| crystal | symmetry | case | method | remark | result | lab value |
|---|---|---|---|---|---|---|
| K2GeI4 | No. 69 | - | hybrid DFT (HSE06) | - | V/N 43.9 Å³/atom | - |
| sodium hexafluorozirconate(IV) (Na2ZrF6) | No. 162 | neutral Zr on the Na site, 27-atom supercell | DFT (r2SCAN) | - | mean outward displacement of first-shell atoms from the defect site -0.100 Å; maximum atomic displacement in the host lattice 0.146 Å | - |
| Ba4N2F | No. 166 | substitutional As on the N site, 1 of 8 replaced | hybrid DFT (HSE06) | - | substitution energy -0.55 eV | - |
| Na3PoF | No. 221 | neutral F vacancy, 40-atom supercell | r2SCAN+D4 | doubtful: the moment doesn't fit the electron count, so bands are partly filled on this k-mesh | net μ_spin per cell 0.750 μ_B; largest on-site spin moment 0.011 μ_B | - |
| cadmium metatantalate (CdTa2O6) | No. 12 | - | MS-PBEl | - | enthalpy of formation -2.38 eV atom⁻¹ | - |
| Ca5ZnIn4(110) surface | No. 123 | d_slab = 5.3 Å | DFT (LDA) | doubtful: the cells may differ in a second way, such as a distortion that only some of them made, so their differences needn't come from the stated change | E_vac − E_F 2.45 eV | - |
| La3Ir2PtSn3 | No. 157 | substitutional In on the Sn site, 1 of 9 replaced | hybrid DFT (HSE06) | doubtful: it includes the strain energy of another functional's geometry | substitution energy 0.41 eV | - |
| CrIr4 | No. 87 | - | MACE-MPA-0 (machine-learned potential) | without LO-TO splitting | top zone-centre optical mode 200 cm⁻¹ | - |
| tantalum(IV) oxide (TaO2) | No. 14 | - | hybrid DFT (HSE06) | - | unit-cell parameter a 5.684 Å; lattice parameter b 4.859 Å; unit-cell edge length c 5.701 Å; mass density 10.12 g/cm3; mean nearest-neighbour (NN) spacing 1.972 Å; β (conventional cell) 117.4 ° | TaO2 (phase not stated): density 10 g/cm³ (tetragonal) |
| Ba2LaTaO6 | No. 148 | substitutional Au on the Ta site, 1 of 4 replaced | PBE0 | - | calculated max. energy gap near E_F 4.237 eV; calculated energy separation between the highest filled and lowest empty states 4.237 eV | - |
| AlB2-type titanium diboride(10-11) surface | No. 191 | d_slab = 6.1 Å | HSE12s | - | mean density of states in a window of roughly ±0.2 eV centred on E_F 0.268 states/eV per atom | - |
| LaRu2In2B | No. 123 | substitutional P on the B site, 1 of 4 replaced | DFT-PBEsol | - | substitution energy -0.85 eV | - |
| Rb2In2As2O | C2/m | (010) surface, 4.3 Å film | MACE-MPA-0 (machine-learned potential) | - | surface energy σ 0.38 J/m^2 | - |
| Ga7P6Sb | No. 160 | neutral Ga vacancy (site 4 of 7), 42-atom simulation cell, with respect to the elemental phases | DFT-PBEsol | doubtful | defect formation energy 3.93 eV | - |
| W2Co3Ni3(10-10) surface | No. 155 | d_slab = 9.7 Å | HISS | - | E_vac − E_F 4.33 eV | - |
| Zr2Hf2S6TeSe | No. 8 | - | TM | doubtful: it includes the strain energy of another functional's geometry | excess enthalpy over a mechanical mixture of Cm ZrHfS3Se and Cm ZrHfS3Te -0.736 meV/atom | - |
| Mg3Pd4Al2 | P-3m1 | - | DFT-PBEsol | - | mean density of states in a window of roughly ±0.2 eV centred on E_F 0.375 states/eV per atom | - |
| BaCoO2(10-10) surface | No. 152 | d_slab = 6.6 Å | hybrid DFT (HSE06) | - | ionization potential (IP) 4.42 eV | - |
| SrYAuSe3 | No. 11 | - | DFT-PBEsol | - | enthalpy of formation -1.49 eV atom⁻¹ | - |
| MnAuCuAl | No. 216 | - | DFT (r2SCAN) | - | unit-cell parameter a 6.158 Å | - |
| Ti2Pd2InBi(110) surface | No. 122 | d_slab = 4.4 Å | DFT (r2SCAN) | - | conduction band minimum below the vacuum level 4.06 eV | - |
| MgVO3 | No. 63 | substitutional P on the O site (2-fold site), 1 of 18 replaced | hybrid DFT (HSE06) | - | calculated max. energy gap near E_F 2.907 eV; calculated energy separation between the highest filled and lowest empty states 2.907 eV; net μ_spin per cell 5 μ_B; largest on-site spin moment 0.796 μ_B | - |
| platinous sulfide (PtS) | No. 131 | - | SCAN | - | calculated max. energy gap near E_F 0.751 eV; calculated energy separation between the highest filled and lowest empty states 0.751 eV | optical gap 0.8 eV (tetragonal, B17, polycrystal) |
| Nb3Te | Pm-3n | Mg substituting for Nb, 1 in 24 | r2SCAN+SOC | - | mean density of states in a window of roughly ±0.4 eV centred on E_F 0.532 states/eV per atom | - |
| NbMoSe2Te2 | No. 187 | substitutional Fe on the Nb site, 1 of 4 replaced | MACE-MPA-0 (machine-learned potential) | doubtful: it includes the strain energy of another functional's geometry | substitution energy 2.58 eV | - |
| Sr2Au3AgAl4 | No. 21 | substitutional Ga on the Al site (site 3 of 3), 1 of 12 replaced | DFT-PBEsol | - | mean density of states in a window of roughly ±0.4 eV centred on E_F 0.471 states/eV per atom | - |
| Sr4PtPd5P6 | No. 71 | neutral Pd vacancy (site 3 of 3), 32-atom supercell | DFT-PBEsol | - | mean density of states in a window of roughly ±0.4 eV centred on E_F 0.366 states/eV per atom | - |
| Fe5Pt4Pd(101) surface | No. 123 | d_slab = 10.6 Å | DFT (r2SCAN) | - | E_vac − E_F 4.54 eV | - |
| Y2AgGa9 | No. 123 | neutral H at an interstitial site, 24-atom simulation cell, with respect to the elemental phases | DFT-PBEsol | - | defect formation energy 0.35 eV | - |
| CrIr2 | No. 189 | - | PBEsol+SOC | - | mean density of states in a window of roughly ±0.2 eV centred on E_F 0.958 states/eV per atom | - |
| ordered Cs0.2Rb0.8Br(001) surface | No. 71 | d_slab = 12.2 Å | HSE12s | - | calculated minimum direct band gap 4.855 eV | - |
| In5PAs3Sb | Imm2 | - | r2SCAN+SOC | - | calculated electronic band gap 0.00 eV | - |